Simulation summary

With a mean-field microkinetic model on r2SCAN+rVV10//rev-vdW-DF2 (worse than guessing on published processes), we obtain for two-step (AB) thermal ALD of Ni on single-crystal Ni(111), A = Ni(CH₂CHCH₂)₂, B = N₂O (doses: 10 Pa for 2 s then 100 Pa for 10 s, with 5 s purges) (remark: this model missed its lab check; the model has no sink for the precursor's carbon, so any that stays limits growth; self-limited growth, with solid C favoured) a net Ni growth per cycle at 200 °C of 0.84 atoms/nm².